tetragonal MnV$_{2}$O$_{4}$ in I4$_{1}$/amd, No. 141, Pb incorporated on the vanadium sublattice, site fraction 1/8 / r²SCAN (remark: not the ground state) / lattice constant a: 6.159 Å / lattice constant c: 8.474 Å / mean distance from the doped site to its 6 nearest neighbours: 2.407 Å / change in volume per atom: 4.878 %
orthorhombic Sr$_{2}$ZrO$_{4}$ in Pbam, No. 55, As incorporated on the O sublattice (5-fold site), site fraction 1/16 / HSE / lattice constant a: 6.043 Å / lattice constant b: 11.12 Å / lattice constant c: 3.374 Å / mean distance from the doped site to its nearest neighbour: 2.662 Å / change in volume per atom: 8.568 %